Computed values

(100)-oriented tetragonal Ba1 P1 Ru1 Zn1 surface in P4/nmm, slab thickness = 7.9 Å
functional: r²SCAN
specific surface energy: 0.79 J/m²

(110)-oriented tetragonal Al2 Mn1 Ti1 surface in P4/mmm, slab thickness = 7.8 Å
functional: PET-OMat-S (machine-learned potential)
specific surface energy: 1.65 J/m²

La3AlO in Cmcm, (100) surface, 7.6 Å film
functional: HSE06
remark: doubtful: it includes the strain energy of another functional's geometry
specific surface energy: 0.85 J/m²

(11$\bar{2}$0)-oriented hexagonal Au1 Ga1 surface in P6$_3$/mmc, slab thickness = 9.6 Å
functional: SCAN+rVV10
remark: doubtful: it includes the strain energy of another functional's geometry
specific surface energy: 1.07 J/m²

LaPtGa3 in I4mm, (100) surface, 10.8 Å film
functional: r²SCAN+SOC
remark: doubtful: it includes the strain energy of another functional's geometry
specific surface energy: 1.22 J/m²

(010)-oriented orthorhombic Au1 In2 La3 Mg1 Pt2 surface in Amm2, slab thickness = 13.2 Å
functional: PET-OMAD-S (machine-learned potential)
specific surface energy: 0.98 J/m²

Ag3Cu4 in I4/mmm, (100) surface, 7.1 Å film
functional: MACE-MPA-0 (machine-learned potential)
specific surface energy: 1.08 J/m²

Mg5Pt6Al in Immm, (001) surface, 18.7 Å film
functional: GGA-PBEsol
specific surface energy: 1.58 J/m²

Al12Si in Im-3, (001) surface, 11.4 Å film
functional: HISS
remark: doubtful: it includes the strain energy of another functional's geometry
specific surface energy: 0.95 J/m²

(100)-oriented tetragonal Ag2 Mg1 Pt5 surface in I4/mmm, slab thickness = 5.9 Å
functional: r²SCAN+SOC
remark: doubtful: it includes the strain energy of another functional's geometry
specific surface energy: 1.75 J/m²

Rb2NiCl5 in I4mm, (100) surface, 17.6 Å film
functional: r²SCAN
specific surface energy: 0.16 J/m²

(11$\bar{2}$0)-oriented rhombohedral Ag1 Al1 Cu5 Pt1 surface in R3m, slab thickness = 6.2 Å
functional: GGA-PBEsol
specific surface energy: 1.52 J/m²

HfNb2Sn in P21/m, (100) surface, 4.2 Å film
functional: HSE06
remark: doubtful: it includes the strain energy of another functional's geometry
specific surface energy: 2.06 J/m²

Cs2TaBr2I4 in C2/m, (110) surface, 6.4 Å film
functional: r²SCAN
remark: doubtful: it includes the strain energy of another functional's geometry
specific surface energy: 0.07 J/m²

(110)-oriented orthorhombic Co1 Fe1 Ni4 surface in Pmm2, slab thickness = 8.0 Å
functional: HSE06
remark: doubtful: it includes the strain energy of another functional's geometry
specific surface energy: 1.69 J/m²

(11$\bar{2}$0)-oriented rhombohedral ordered Cd$_{0.25}$Hg$_{0.75}$Se$_{0.5}$Te$_{0.5}$ surface in R3m, slab thickness = 4.5 Å
functional: r²SCAN
specific surface energy: 0.15 J/m²

VCr3 in Cmcm, (001) surface, 6.0 Å film
functional: r²SCAN
specific surface energy: 3.54 J/m²

(11$\bar{2}$0)-oriented hexagonal ordered BaZnSi$_{0.5}$Sn$_{0.5}$ surface in P$\bar{6}$m2, slab thickness = 9.0 Å
functional: r²SCAN
specific surface energy: 0.71 J/m²

(010)-oriented orthorhombic As1 Co1 Ni1 surface in Pnma, slab thickness = 5.2 Å
functional: r²SCAN+rVV10
specific surface energy: 1.97 J/m²

(110)-oriented monoclinic Bi2 In3 Sr2 surface in C2/m, slab thickness = 9.5 Å
functional: HSE06
remark: doubtful: it includes the strain energy of another functional's geometry
specific surface energy: 0.34 J/m²

(11$\bar{2}$0)-oriented rhombohedral Al4 Ir1 Ni2 Ru1 surface in R$\bar{3}$m, slab thickness = 4.1 Å
functional: GGA-PBEsol
specific surface energy: 2.07 J/m²

(11$\bar{2}$0)-oriented trigonal Hf1 P2 Pd2 surface in P$\bar{3}$m1, slab thickness = 5.8 Å
functional: LDA
remark: doubtful: it includes the strain energy of another functional's geometry
specific surface energy: 1.55 J/m²

SrInSn4 in Immm, (010) surface, 14.0 Å film
functional: GGA-PBEsol
specific surface energy: 0.72 J/m²

Nb4O5 in P42/nmc, (001) surface, 9.6 Å film
functional: GGA-PBEsol
specific surface energy: 2.14 J/m²

(11$\bar{2}$0)-oriented hexagonal Au1 P1 Sr1 surface in P$\bar{6}$m2, slab thickness = 6.4 Å
functional: MACE-MPA-0 (machine-learned potential)
specific surface energy: 0.78 J/m²

(100)-oriented orthorhombic Cu1 Fe1 Pd3 surface in Cmcm, slab thickness = 5.8 Å
functional: r²SCAN+rVV10
specific surface energy: 2.14 J/m²

(010)-oriented orthorhombic Au1 Ca2 Pt1 surface in Amm2, slab thickness = 5.8 Å
functional: HSE06
remark: doubtful: it includes the strain energy of another functional's geometry
specific surface energy: 0.92 J/m²

Hf2CuGe2 in C2/m, (001) surface, 8.6 Å film
functional: HSE06
remark: doubtful: it includes the strain energy of another functional's geometry
specific surface energy: 1.85 J/m²

Ti3Co2Cu3 in P-62m, (10-10) surface, 5.6 Å film
functional: r²SCAN
specific surface energy: 2.70 J/m²

(001)-oriented monoclinic C3 Cr2 Hf2 surface in C2/m, slab thickness = 4.8 Å
functional: GGA-PBEsol
specific surface energy: 2.53 J/m²

(100)-oriented tetragonal Cl4 Fe1 Li1 surface in I$\bar{4}$, slab thickness = 8.4 Å
functional: LDA
specific surface energy: 0.20 J/m²

(10$\bar{1}$0)-oriented rhombohedral Rh1 Ru5 surface in R32, slab thickness = 8.1 Å
functional: r²SCAN
specific surface energy: 3.50 J/m²